DFT results

Pb-substituted 4H-SiC (P63mc, dopant concentration 7.6×10²⁰ cm⁻³, 1.56% of C positions), ordered neutral h-site dopants, 4 Si neighbors, undoped-host lattice (r2SCAN), site sym. 3m, w/o SOC by r²SCAN (remark: not checked against measurements; another form is close in energy, and other methods may prefer it) => change in energy with doping of the lowest level arising from valence band edge splitting -0.136 eV, Bloch spectral weight of the lowest level of the split VBM 82 %, ΔE on doping of the 2nd-lowest split VBM level 1.130 eV, weight of the second-lowest split VBM level in the spectral function 13 %